formula  symmetry  theory  result
CaIn4Sn  No. 63  r²SCAN  imaginary dielectric function ε2 (interband only) at 0.5 eV 158; imaginary dielectric function ε2 (interband only) at 0.75 eV 116; imaginary dielectric function ε2 (interband only) at 1 eV 79; imaginary dielectric function ε2 (interband only) at 1.25 eV 53; imaginary dielectric function ε2 (interband only) at 1.5 eV 33; imaginary dielectric function ε2 (interband only) at 2 eV 17
Y2RuSi2  No. 12  r²SCAN  Drude plasma energy ħΩ_p 2.14 eV; vF,rms 2.58 ×10⁵ m/s; ρ0λ product 31.0 ×10⁻¹⁶ Ω m²; minimum plasma energy ħω_p 1.77 eV; largest intraband plasma frequency 2.34 eV; product of bulk resistivity and mean free path (ρ0λ) along the optimal axis 25.4 ×10⁻¹⁶ Ω m²
Ti8Al4CO3  No. 164  r²SCAN  unscreened Drude plasma frequency ħω_p 2.48 eV; minimum unscreened plasma energy over polarizations 1.21 eV; energy of the lowest-lying plasmon 15.92 eV; total solar absorptance of an opaque surface 46 %; VLT (10 nm film) 23 %; bandwidth of hyperbolic dispersion 0.00 eV
Ag3RhF6  Fmmm  r²SCAN  average Bader volume per Ag atom 21.0 Å^3; average Bader volume per Rh atom 11.7 Å^3; average Bader volume per F atom 12.7 Å^3
Ag2BiGeSe4  Pmn21  r2SCAN+rVV10  bandgap calculated with spin–orbit coupling (SOC) 0.00 eV
CrSCl  Pmmn  r2SCAN+rVV10  electron effective mass m* (in-plane) 0.38 mₑ; density-of-states mass of conduction electrons 2.7 mₑ; Nc at 300 K 1.1e+20 cm^-3; energy difference from the first conduction band to the next with the same spin 0.00 eV; energy separation to the opposite-spin conduction band minimum 1.02 eV; mh* 0.92 mₑ
Ba2Au3Zn4Al  P-4m2  r²SCAN  electron occupation of the 5p subshell per barium atom 6.0; barycentre of the filled part of the Ba 5p band referenced to the Fermi energy -13.70 eV; electron occupation of the 5d subshell per gold atom 9.8; barycentre of the filled part of the Au 5d band referenced to the Fermi energy -4.80 eV; electron occupation of the 3d subshell per zinc atom 10; barycentre of the filled part of the Zn 3d band referenced to the Fermi energy -7.50 eV
Sc3RhZn2  No. 65  r²SCAN  elastic modulus c11 166 GPa; elastic modulus c12 40.9 GPa; elastic modulus c13 78.5 GPa; elastic modulus c22 181 GPa; elastic modulus c23 80.7 GPa; elastic modulus c33 143 GPa
C5H5BrN2  No. 14  r2SCAN+rVV10  conduction-band effective mass 8.90 mₑ
Sc6OsZn5  Cmmm  r²SCAN  (ρλ)_max (worst transport axis) 19.0 ×10⁻¹⁶ Ω m²
CsAgRuCl6  C2  r2SCAN+rVV10  density-of-states mass of conduction electrons 11 mₑ; Nc at 300 K 9.3e+20 cm^-3; energy difference from the first conduction band to the next with the same spin 0.00 eV; mh* 5.1 mₑ; mh* (DOS) 6.3 mₑ; effective density of states in the valence band at 300 K 3.9e+20 cm^-3
Ni2RhCu  No. 139  r²SCAN  volume-normalized absorption cross section of a small nanosphere in water (400–700 nm) 13 μm²/μm³; volume-normalized absorption cross section of a small nanosphere in water (700–1350 nm) 2.8 μm²/μm³